DFT results

DFT (PBE) predicts that SnHf5C6 (space group P-62m) (remark: doubtful: the cell and its end members may not have kept one structure) has a mixing enthalpy with respect to P63mc SnC and P63mc HfC of 104.8 meV per atom.
DFT (PBE) predicts that Sn5HfC6 (space group P31m) (remark: doubtful: the cell and its end members may not have kept one structure) has a mixing enthalpy with respect to P63mc SnC and P63mc HfC of 91.43 meV per atom.